Calculated properties

hybrid DFT (HSE06) predicts that MgPb3Sn2Te6 in P3m1 has a calculated minimum vertical band gap of 0.755 eV. SOGGA11 gives rhombohedral MgSc₃Ru₆Ni₂ in No. 160 (on the lattice of YSc3Ru6Ni2) a calculated band-gap energy of 0.00 eV. DFT-PBEsol predicts that cubic Y₂MnS₄ in No. 227 has a hole effective mass mh* harmonically averaged over directions of 0.416 m_0, a Hill shear modulus of 24.33 GPa, a Young's modulus (Voigt–Reuss–Hill average) of 65.26 GPa, an elastic stiffness c11 of 94.01 GPa, an elastic stiffness c12 of 55.79 GPa and an elastic stiffness c44 of 28.60 GPa. hybrid DFT (HSE06) predicts that cubic Re₃Pt in No. 221 has a calculated band-gap energy of 0.00 eV. DFT (r2SCAN) gives rhombohedral BaSrIrMg in No. 160 (-2.4% biaxial strain in the (0001) plane) an average volume per atom of 36.3 A^3/atom. MS-PBEl predicts that tetragonal NaBaCdSb in No. 129 (remark: doubtful) has a DOS within ~0.2 eV of EF of 0.363 states/eV per atom. DFT-PBEsol gives tetragonal ordered Mn₂CoSn₀.₅Si₀.₅ in No. 115 (remark: doubtful) a formation energy of -0.18 eV/atom. optB86b-vdW predicts that tetragonal ordered Ba₀.₅Sr₀.₅Co₂P₄ in No. 123 has a DOS within ~0.4 eV of EF of 0.588 states/eV per atom. SevenNet-0 (machine-learned potential) predicts that tetragonal Ca₃In₂O₅Se in No. 123 has an average volume per atom of 16.6 A^3/atom. rMS-RPBEl gives trigonal ordered Sr₀.₅Ca₀.₅CuAs in No. 164 (remark: doubtful: it includes the strain energy of another functional's geometry) a formation energy of -0.79 eV/atom. DFT-PBEsol gives stannite Cu₂CdSiTe₄ in No. 121 (-3% biaxial strain in the (100) plane) an average volume per atom of 26.6 A^3/atom. PBEsol+D3 predicts that tetragonal CaAg₂SnSe₄ in No. 121 (on the lattice of CaAg2SnS4) (remark: doubtful) has a hole effective mass mh* harmonically averaged over directions of 0.392 m_0. hybrid DFT (HSE06) predicts that cubic NaBaZnSb in No. 216 has a volumetric mass density of 4.540 g/cm3, a mean distance to the closest neighbouring atom of 3.456 Å, a cell parameter a of 7.981 Å and an average distance from the Zn site to its 8 nearest neighbors of 3.456 Å. PET-MAD-S 1.6 (machine-learned potential) predicts that monoclinic WNb₂Ge₂Si₄ in No. 12 has a minimum optical phonon frequency ω_min at the Γ point (imaginary modes negative) of 153.3 1/cm. MS-PBEl gives trigonal ZrTa₃Si₂C₆ in No. 156 a DOS within ~0.4 eV of EF of 0.252 states/eV per atom. hybrid DFT (HSE06) predicts that rhombohedral Ga₆AlP₆As in No. 160 (at 3 GPa) has a cell parameter a of 3.841 Å, a unit cell dimension c of 65.86 Å, a volumetric mass density of 4.179 g/cm3, a mean distance to the closest neighbouring atom of 2.345 Å, a shortest P nearest-neighbour distance of 2.336 Å and a distance from phosphorus to the furthest atom in its first coordination sphere of 2.348 Å. DFT-PBEsol predicts that orthorhombic W₂Ru₅Ir in No. 38 has a DOS within ~0.2 eV of EF of 0.856 states/eV per atom, a Hill shear modulus of 201.9 GPa, a Young's modulus (Voigt–Reuss–Hill average) of 507.9 GPa, a Poisson's ratio νH in the Hill approximation of 0.258, an aggregate compressional wave velocity VP of 6.245 km/s and a vt (polycrystal) of 3.566 km/s. PET-OMat-S (machine-learned potential) gives TiNi3AlGa in Pmm2 (remark: doubtful) an average volume per atom of 12.6 A^3/atom. LDA+U predicts that cubic perovskite BaFeO₃ has a DOS within ~0.2 eV of EF of 0.331 states/eV per atom, a spin polarization ratio near the Fermi energy of 13.68 % and a largest atomic spin magnetic moment of 3.775 μB. DFT (r2SCAN) gives rhombohedral In₄Ga₂AlP₇ in No. 160 (+1% uniaxial strain along [1-100]) an average volume per atom of 23.5 A^3/atom. hybrid DFT (HSE06) gives rhombohedral ordered Sc₀.₄Al₀.₄Ga₀.₂N in No. 166 a calculated band-gap energy of 2.40 eV. DFT (r2SCAN) predicts that tetragonal NaCuHgSnTe₄ in No. 82 has an average volume per atom of 33.9 A^3/atom. DFT (r2SCAN) gives triclinic NaMnPO₅ in No. 2 (+1.5% shear strain between [001] and [010]) a magnetization M of 0.00 Bohr magnetons per atom. DFT-PBEsol predicts that TaRh2Co in Ama2 has an average volume per atom of 13.4 A^3/atom.